Computed values

gas-phase reaction Ir(CH2CHCH2)(CO)3 → Ir(CH2CHCH2)(CO)2 + CO by a collision-limit estimate on ωB97M(2)//PBE0-D3(BJ) with Lindemann falloff (remark: not checked against measurements) → log10 of an upper bound on the rate constant in s⁻¹ at 300 °C, in 100 Pa of N₂ 6.4
the gas-phase reaction Ru(EtCp)2 → Ru(EtCp) + EtCp by a collision-limit estimate on PBE0-D3(BJ) with Lindemann falloff (remark: not checked against measurements) → log10 of an upper bound on the rate constant in s⁻¹ at 300 °C, in 100 Pa of N₂ -29.8
the gas-phase reaction SiBr2Cl2 → SiBr2Cl + Cl by a collision-limit estimate on ωB97M-V//PBE0-D3(BJ) with Lindemann falloff (remark: not checked against measurements) → log10 of an upper bound on the rate constant in s⁻¹ at 300 °C, in 100 Pa of N₂ -24.1
gas-phase reaction Al(CH3)2Br → Al(CH3)Br + CH3 by a collision-limit estimate on CCSD(T)//PBE0-D3(BJ) with Lindemann falloff (remark: not checked against measurements) → log10 of an upper bound on the rate constant in s⁻¹ at 300 °C, in 100 Pa of N₂ -13.3
gas-phase reaction SiH(CH3)3 → SiH(CH3)2 + CH3 by a collision-limit estimate on PBE0-D3(BJ) with Lindemann falloff (remark: not checked against measurements) → log10 of an upper bound on the rate constant in s⁻¹ at 300 °C, in 100 Pa of N₂ -14.6
gas-phase reaction TiBr4 → TiBr3 + Br by a collision-limit estimate on ωB97M(2)//PBE0-D3(BJ) with Lindemann falloff (remark: not checked against measurements) → log10 of an upper bound on the rate constant in s⁻¹ at 300 °C, in 100 Pa of N₂ -13.2
gas-phase reaction PtCl2 → PtCl + Cl by a collision-limit estimate on PBE0-D3(BJ) with Lindemann falloff (remark: not checked against measurements; spin-orbit coupling is treated only roughly) → log10 of an upper bound on the rate constant in s⁻¹ at 300 °C, in 100 Pa of N₂ -20.7
gas-phase reaction RhI3 → RhI2 + I by a collision-limit estimate on ωB97M(2)//PBE0-D3(BJ) with Lindemann falloff (remark: not checked against measurements; a ground state's spin is unsure; the products need a change of spin) → log10 of an upper bound on the rate constant in s⁻¹ at 300 °C, in 100 Pa of N₂ -5.2